Calculated properties

trigonal Nb2CN (P3m1, no. 156)
functional: PW91
remark: doubtful: it includes the strain energy of another functional's geometry
E − E(P-3m1 order, 8% unlike pairs): -15.22 meV atom⁻¹